Computed values

We ran DFT-r2SCAN on Sn substituting for Zn in Ir2Zn2Ga in P4/mbm (1 in 12) and found that its energy of substitution is 0.59 eV. We ran HSE06+D3(BJ) on Se substituting for Te (site 5 of 5) in Bi2Sb2STe5 in Cm (1 in 15) (remark: doubtful: it includes the strain energy of another functional's geometry) and found that its energy of substitution is -0.12 eV.